Simulation summary

RPBE predicts that substitutional C on an Si site at the coincidence interface between tetragonal MoSi2(110) and Ti(0001) (area per solute 0.71 nm², surface cell ratio 4:9, relative rotation 0.1°, residual Ti strain 2.8% / 2.5%) (remark: not checked against measurements; an idealized interface, with no sites tried inside the Ti; a lower structure may exist; a lower, rearranged form isn't counted; the solute relaxes over 1 Å off that site) has a solute binding energy at the most stable site relative to a substitutional site in bulk MoSi2, negative if bound of -2.08 eV.

r2SCAN meta-GGA gives P substituting for Mo at the coincidence interface of tetragonal MoSi2(110) with TiN(001) (on the most loosely packed Mo site, 1.06 nm²/solute, 6:12 matched surface cells, rotated 1.7°, TiN strained by 2.7%/-3.8%) (remark: not checked against measurements; an idealized interface, with no sites tried inside the TiN; the solute relaxes over 1 Å off that site) a bulk-to-segregation-site energy difference for the solute, substitutional in bulk MoSi2 as reference (negative = exothermic segregation) of -4.01 eV.

RPBE gives Ru substituting for Si at the coincidence interface of tetragonal MoSi2(110) with Ta-terminated WC-type TaN(0001) (one solute atom per 0.71 nm², matched at 4:9 surface cells, rotated by 0.1°, TaN strained by 2.8% and 2.5%) (remark: not checked against measurements; an idealized interface, with no sites tried inside the TaN) a solute binding energy at the most stable site relative to a substitutional site in bulk MoSi2, negative if bound of -2.98 eV.